Simulation summary

With PET-MAD, on structures that it relaxed and DFT didn't, we obtain for the (111) facet of L12-ordered CoPt<sub>3</sub> (remark: on (111), C next to Co, H to Co and Pt) a MLIP activation barrier E<sub>a</sub> for CH<sub>4</sub> dissociation from the gas phase at MLIP-optimized geometries of 0.27 eV, a CH<sub>4</sub> dissociation barrier from the adsorbed state, with energies and relaxed structures from a machine-learned interatomic potential of 0.41 eV and an E<sub>TS</sub> for CH<sub>4</sub> dissociation (relaxed and evaluated with an ML potential) of 0.27 eV.
With the RPA on formation and cohesion (on r2SCAN's orbitals), we obtain for O8 Sn1 Zr3 in P1 (remark: from hcp Zr and white Sn) a formation energy from exact exchange plus RPA correlation (EXX+RPA) of -3.22 eV per atom.
Calculations on ordered ZnSiAs<sub>0.5</sub>P<sub>1.5</sub> in C2 with r2SCAN+rVV10 yield a modulus of rigidity of 57 GPa and an elastic modulus of 141 GPa.
In the lab, V5O9 (P-1) shows a band gap of 0.2 eV. Calculations on Magnéli phase V<sub>5</sub>O<sub>9</sub> in P-1 with hybrid DFT (HSE06) yield a calculated direct band gap of 0.82 eV.